DFT results

orthorhombic OsCa<sub>3</sub>N<sub>3</sub> in #63; r2SCAN, from the Fermi surface; mean plasma frequency: 0.82 eV
orthorhombic Ti<sub>7</sub>GeO<sub>16</sub> in #47, (332) slab; r2SCAN meta-GGA; surface energy: 1.12 J/m2